MACE-MPA-0 (machine-learned potential) run on Rb2Cs2Cl3Br (space group Pmm2, no. 25), Li_i⁰, 32-atom supercell at +0.8% (100) epitaxial strain ({110} in tetragonal indexing), pure-element chemical potentials finished: defect formation energy = 0.25 eV
DFT (PBEsol) run on low-temperature Li3AsO4, V_O⁰ (site 1 of 3), 32-site supercell, all Δμ = 0 relative to the elemental phases finished: defect formation energy = 3.26 eV